When O-deficient antipolar orthorhombic (Pbca) HfO2 with 3.12% of the O sites vacant, uncompensated (pseudomorphic to the polar phase's (001) plane biaxially strained by +2%, adopting its own minimum-energy orientation, Hf32O62 cell) is calculated with r²SCAN+rVV10, the mean Bader charge on Hf atoms is 2.65 e and the mean Bader charge on O atoms is -1.37 e.
When antipolar orthorhombic Pbca Hf0.5Zr0.5O2 (in-plane lattice fixed to the polar phase's (101) plane at +2% biaxial strain, most stable orientation of this phase, one Hf16Zr16O64 special quasirandom structure) is calculated with r²SCAN+rVV10, the mean Bader charge on Hf atoms is 2.74 e, the mean Bader charge on Zr atoms is 2.69 e and the mean Bader charge on O atoms is -1.36 e.